Calculated properties

Compound  Space group  Functional  I 5p orbital occupancy per atom  VBM-referenced center of mass of the occupied I 5p partial DOS [eV]
Li2BeI4  I-42m  r²SCAN+rVV10  5.4  -1.30